According to scalar-relativistic r2SCAN, an isolated pair of neutral Co and Tc atoms (lowest electronic state found, classical scattering by the repulsive part of the potential, Tc striking Co at rest, by laboratory energy) (remark: not checked against measurements) has an elastic stopping cross section at 266 eV of 451 eV Å², an elastic stopping cross section at 798 eV of 882 eV Å², an elastic stopping cross section at 2661 eV of 1700 eV Å² and an elastic stopping cross section at 7984 eV of 2750 eV Å².
According to scalar-relativistic r2SCAN, a two-atom system of uncharged Na and Cs in free space (stationary Na atom bombarded by Cs at the stated lab energy, classical treatment, repulsive wall only, lowest state found) (remark: not checked against measurements; the basis may hold a barely bound electron too tightly) has an elastic stopping cross section at 20343 eV of 2700 eV Å².
At the scalar-relativistic r2SCAN level, a two-atom system of uncharged Ru and Rh in free space (stationary Rh atom bombarded by Ru at the stated lab energy, classical treatment, repulsive wall only, lowest state found) (remark: not checked against measurements) shows an elastic stopping cross section at 198 eV of 442 eV Å², an elastic stopping cross section at 595 eV of 897 eV Å², an elastic stopping cross section at 1982 eV of 1780 eV Å² and an elastic stopping cross section at 5946 eV of 2920 eV Å².
According to scalar-relativistic r2SCAN, a two-atom system of uncharged Li and Hf in free space (stationary Hf atom bombarded by Li at the stated lab energy, classical treatment, repulsive wall only, lowest state found) (remark: not checked against measurements) has an elastic stopping cross section at 104 eV of 15.9 eV Å², an elastic stopping cross section at 312 eV of 25.2 eV Å², an elastic stopping cross section at 1039 eV of 37.9 eV Å² and an elastic stopping cross section at 3117 eV of 48.2 eV Å².